the reaction Co(tmeda)Cl2(g) + 3 SiH3N(CH3)2(g) → CoSi2(s) + tmeda(g) + 3 HN(CH3)2(g) + SiCl2(g) + 3 H2(g) (tmeda: tetramethylethylenediamine) was studied in optB88-vdW//rev-vdW-DF2 (remark: this method missed its lab check, putting depositions too far uphill), where its electronic energy of reaction equals 0.07 eV, its ΔG_rxn (200 °C, each gas at 1 bar) equals -2.27 eV, its ΔG_rxn (300 °C, each gas at 1 bar) equals -2.74 eV and its ΔG_rxn (400 °C, each gas at 1 bar) equals -3.21 eV.
Within r²SCAN on PBEsol geometries, randomly placed Ag atoms on Rh sites in Rh (Fm-3m) (12.0 per 100 lattice sites) is found to have a density of states at the Fermi level of 1.3 states/(eV atom).